Computed values

Task: estimate the r2SCAN+rVV10 on rescaled rev-vdW-DF2 geometries result for As_Al in IrAl(110) (Al/Ir-terminated, site depth 2.2 Å) (remark: the same calculation in rev-vdW-DF2 missed its lab check on pure metals).
Answer: ΔE for host + AsH$_{3}$(g) → host with As in place of one Al + 3/2 H$_{2}$(g) + Al(s) 2.30 eV and segregation energy ΔE$_{seg}$ referenced to a like site 4.4 Å beneath the surface (negative values favour this site) -0.87 eV

Q: What does r2SCAN on HSE06 geometries give for an interstitial Fe atom (Fe$_\text{i}$) in beta-silicon nitride (space group P6$_{3}$/m) (charge -2, spin 1, about Cs symmetry, nucleus: Si with 4 N at 1.79 to 1.89 Å and 1 Fe at 2.29 Å, 2.29 Å from the atom with the most spin, mean of 2 alike) (remark: the isotropic part lacks core polarization)?
A: The Fermi-contact hyperfine coupling a for silicon-29 is 55.3 MHz and the anisotropic ²⁹Si hyperfine constant b (A∥ = a + 2b) is 1.77 MHz.

Q: What does rev-vdW-DF2//r2SCAN+rVV10 give for the reaction Mo(NtBu)2(NMe2)2 → Mo(NtBu)(NMe2)2* + NtBu* (Mo(NtBu)2(NMe2)2 = bis(tert-butylimido)bis(dimethylamido)molybdenum) at a full inhibitor layer of acetic acid (bound by AcOH → C2H3O2* + ½ H2; 7.4 per nm²), less one molecule per cell, on bare W(110) (1.48 nm² cell) (remark: not checked against measurements; a surface atom is drawn up, over an unknown barrier; from a constrained structure, not a true saddle; the inhibitors move aside, over an unknown barrier)?
A: The E$_{TS}$ relative to the separated reactants is 8.17 eV, the energy barrier with respect to the adsorbed state is 8.68 eV and the transition-state energy difference between the inhibited and uninhibited surfaces (inhibited − uninhibited, each at its best site) is 12.63 eV.

Q: What does B2GP-PLYP-D3(BJ)//ωB97X-D3(BJ) give for the gas-phase ion-pair formation e⁻ + Si(nPr)F3 → SiF3⁻ + nPr⁺ (rearranged) + e⁻ (remark: not checked against measurements)?
A: The thermochemical onset at 0 K is 9.00 eV.

Task: estimate the harmonic transition-state theory on optB88-vdW//rev-vdW-DF2 result for the reaction Ru(CH3C(O)CHC(CH2)O)(acac)(CO)2* → Ru(acac)(CO)2* + CH3C(O)CHC(CH2)O* on Ru(10-15) (acac: acetylacetonate) (remark: the same calculation in rev-vdW-DF2 missed its lab check on barriers; the barrier may be far too high, as the path may not begin at the reactant's lowest pose).
Answer: log10 of the forward rate coefficient in s⁻¹ at 200 °C 8.3, log10 of the forward rate coefficient in s⁻¹ at 300 °C 9.1, log10 of the forward rate coefficient in s⁻¹ at 400 °C 9.7 and log10(k$_{rev}$/s⁻¹) at 300 °C, per site at unit coverages -1.4

Task: estimate the transition-state theory on optB88-vdW//r2SCAN+rVV10 result for MoO2Cl2 adsorbed on a full inhibitor layer of ethanol (bound by EtOH + OH* → C2H5O* + H2O; 4.7 per nm²), less one molecule per cell, on non-crystalline Ta$_{2}$O$_{5}$ with 4.7 surface OH groups per square nanometer (1.27 nm² slab cell, gas phase at 10 Pa) (remark: not checked against measurements; one patch of a glass that a learned potential made; the slab has a lower form; with estimated vibrations).
Answer: log10 θ$_{eq}$ of the intact molecule at 400 °C, neglecting reactions -6.1

Task: estimate the CCSD(T)//ωB97X-D3(BJ) result for the gas-phase dissociation AlH2(AsH3) → AlH(AsH3) + H (remark: not checked against measurements).
Answer: BDE at 0 K 2.31 eV

Task: estimate the DFT (r2SCAN) result for a Ga atom (bonded to 4 O; 3.10 Å from the defect) at an O vacancy (charge +2; the missing O was bonded to 2 Ga and 1 Zn; nearest metals Zn at 2.8 Å, Ga at 3.0 Å, Ga at 3.1 Å, Ga at 3.1 Å and Zn at 3.1 Å) in low-density non-crystalline InGaZnO$_{4}$ (mass density 5.24 g/cm³) (remark: such values missed their lab check; a learned potential made the glass; includes a lasting rearrangement of the glass; the sign means little, as η is near 1).
Answer: NQCC C_Q for Ga-71 14.1 MHz and quadrupolar asymmetry parameter η$_{Q}$ 0.95